Calculated properties

r²SCAN predicts that a nearest-neighbor Si_i–Pt_Si pair in diamond cubic Si (space group #227) (M_tot = 1 μ_B at q = +1, M_tot = 0 μ_B at q = 0) (remark: it has rearranged away from the named sites; one charge would lose its carrier to a band; depends on the cell's size) has a mass-weighted displacement ΔQ between charge states +1 and 0 of 0.63 amu^½ Å and a max. atomic displacement, +1/0 of 0.04 Å. r²SCAN predicts that a nearest-neighbor H_i–Nb_Hf pair in m-HfO2 (charge -1, C1 symmetry, local vibrational mode: the 2nd highest of 3) has a mode kinetic energy fraction on the defect H of 0.95 and a fraction of the mode's kinetic energy on one O atom 2.14 Å from the defect H atom of 0.03. RPBE ΔSCF on r²SCAN+rVV10 geometries gives a C atom (bonded to 2 H, N and C) of intact adsorbed (3-aminopropyl)triethoxysilane on bare Cu(111) (coverage 0.67 per nm²) (remark: its lab check passed, but had no case like this) a C 1s binding energy (referenced to the Fermi level, calibrated to one measured line) of 285.82 eV. harmonic transition-state theory on optB88-vdW//rev-vdW-DF2 predicts that the elementary step RhCl3(ads) + H(ads) → RhCl2(ads) + HCl(ads) on RhAl(110) (Al/Rh termination) precovered with 11.9 H atoms/nm² (1.01 nm² surface supercell) (remark: the same calculation in rev-vdW-DF2 missed its lab check on clean surfaces' barriers; it may split as it lands; the layer rearranges into a higher form than its reference, and a lower one may exist; may be too fast, as any rise to the separated fragments isn't counted) has a log10 of the site-normalized forward rate constant in s⁻¹ at unit coverages, 200 °C of -4.7, a log10 of the site-normalized forward rate constant in s⁻¹ at unit coverages, 300 °C of -1.5 and a log10 of the site-normalized forward rate constant in s⁻¹ at unit coverages, 400 °C of 0.7. r²SCAN on HSE06 geometries predicts that a Re_Al center in corundum (Al2O3) (charge +2, spin 1, about C1 symmetry, nucleus: Al with 6 O at 1.81 to 2.05 Å, 2.9 Å from the atom with the most spin) has a ²⁷Al quadrupolar coupling constant of -3.50 MHz and a Voronoi spin population of the atom of 0.004 electrons. CCSD(T)//ωB97X-D3(BJ) predicts that the gas-phase dissociative electron attachment e⁻ + MgCl(NEtMe) → MgCl⁻ + NEtMe (remark: not checked against measurements) has a thermodynamic energy threshold E_thr at 0 K of 1.45 eV. HSE06 (relaxed in HSE06) + transition-state theory with r²SCAN prefactors gives H at an interstitial site in amorphous In-Ga-Zn oxide (In:Ga:Zn = 10:1:1 at. ratio) (structure 6, 177 atoms per cell) (remark: a learned potential made the glass; the activation energy is too high, to judge by measurements) a defect diffusivity at 100 °C in charge state +1, as log10(D in cm²/s) of -16.8, a defect diffusivity at 200 °C in charge state +1, as log10(D in cm²/s) of -13.5 and a defect diffusivity at 300 °C in charge state +1, as log10(D in cm²/s) of -11.4. r²SCAN+rVV10 gives the (11-20) face of 4H-SiC, initially bare, after uptake of 7.5 Cl per square nanometre (surface unit cell of 1.07 nm²) an avg. Bader partial charge, added Cl on 1 Si of -0.76 e and a mean Cl-Si bond length for added Cl bonded to 1 Si of 2.047 Å. LAK on r²SCAN geometries predicts that an O atom (bonded to 2 Ga and 1 Zn; 3.16 Å from the defect) at an O vacancy holding one H (charge -1; as H on metal; the missing O was bonded to 3 Ga; nearest metals Ga at 1.6 Å, Ga at 1.7 Å, Ga at 2.1 Å, Ga at 3.2 Å and Ga at 3.6 Å) in amorphous Ga-Zn oxide (Ga:Zn = 5:1) (remark: such values missed their lab check; a learned potential made the glass; metals trap two of the electrons) has a ¹⁷O C_Q of 4.17 MHz. r²SCAN ΔSCF gives a Zn atom (neighbours O at 1.94, 1.95 and 2.05 Å; H at 1.76 Å; nearest metal Zn at 2.62 Å; 1.76 Å from the defect) at an O vacancy holding two H (charge +2; as one H on metal and a hydroxyl; the missing O was bonded to 1 Ga and 3 Zn; nearest metals Zn at 1.8 Å, Zn at 1.9 Å, Ga at 2.2 Å, Zn at 2.9 Å and Ga at 3.3 Å) in a-InGaZnO (In:Ga:Zn = 1:3:2) (remark: not checked against measurements; a learned potential made the glass; without the cell's charged background, about 0.2 eV higher per unit of positive charge) a core-electron binding energy shift ΔCEBE of Zn 2p from the Zn mean in the defect-free film of 0.32 eV. LAK on r²SCAN geometries predicts that an O atom (neighbours Ga at 1.80 Å (which has 4 O), Ga at 1.91 Å (5 O), Ga at 1.96 Å (4 O); 2.47 Å from the defect) at an O vacancy holding two H (charge 0; as two H on metals; the missing O was bonded to 2 Ga and 1 Zn; nearest metals Ga at 1.7 Å, Zn at 1.8 Å, Ga at 2.1 Å, Ga at 3.0 Å and Ga at 3.3 Å) in amorphous gallium zinc oxide with an atomic Ga:Zn ratio of 2:1 (remark: such values missed their lab check; a learned potential made the glass) has a ¹⁷O C_Q of 4.91 MHz and a quadrupolar asymmetry of 0.61. r²SCAN on HSE06 geometries predicts that a nearest-neighbor Va_O–La_Zr pair in monoclinic ZrO2 (charge -2, spin 1/2, on the O site with 3 Zr at a mean 2.09 Å, about C1 symmetry, nucleus: Zr with 6 O at 2.16 to 2.46 Å, with the most spin) (remark: hardly checked against measurements for such a metal; much of the isotropic part may be the PAW potential's error; the isotropic part is numerically unsure by about 3 MHz; the orbital term is left out, and may be large; the isotropic part lacks core polarization; in a test radical the isotropic part was over 25% off the all-electron value) has a ⁹¹Zr isotropic hyperfine coupling constant of -49.4 MHz. HSE06 on r²SCAN geometries predicts that an O atom (bonded to 1 Ga and 3 Zn; 3.95 Å from the defect) at an O vacancy holding one H (charge +1; as H on metal; the missing O was bonded to 1 Ga and 3 Zn; nearest metals Ga at 1.8 Å, Zn at 2.1 Å, Zn at 2.6 Å, Zn at 2.8 Å and Ga at 3.2 Å) in amorphous Ga-Zn oxide (Ga:Zn = 1:5) (remark: such values missed their lab check; a learned potential made the glass) has a ¹⁷O C_Q of -2.54 MHz. r²SCAN+rVV10//rev-vdW-DF2 predicts that atomic H adsorbed on Al/Ni-terminated NiAl(110) precovered with 3.2 CH2CHCH2 per nm² (0.94 nm² cell) (remark: the same calculation in rev-vdW-DF2 missed its lab check on clean surfaces; the layer rearranges into a lower form than its reference) has a formation energy relative to H2(g) of -0.52 eV and an E_ads − E_ads(clean surface), positive if weaker of -0.07 eV. r²SCAN predicts that Zn2SnO4 (P4122) with Hf at 1.5×10²¹ cm⁻³ on 6.25% of Zn sites (dopants: neutral and periodic, site neighbors: 6 O, lattice: undoped r2SCAN, site symmetry: 2, SOC: off) (remark: not checked against measurements; another form is close in energy, and other methods may prefer it) has a free-electron-to-donor ratio n/N_D of 2. rev-vdW-DF2 gives chd adsorbed on Ru(0001) precovered with 1.3 hfac per nm² (1.59 nm² cell, chd: 1,3-cyclohexadiene, hfac: hexafluoroacetylacetonate) a net adsorbate charge (Bader partitioning of the electron density) of -0.14 e, an adsorption-induced work function change of -0.48 eV and a highest-frequency harmonic mode of the adsorbate of 3097 cm^-1.